Calculations on Nb₉Se₂Te₄ [C2/m, monoclinic] with PET-MAD-S 1.6 (machine-learned potential) (remark: doubtful: it includes the strain energy of another functional's geometry) yield an energy of mixing ΔE_mix (reference states: Nb₃Te₂ and Nb₃Se₂, both in space group I4/mmm) of -1.317 meV atom⁻¹.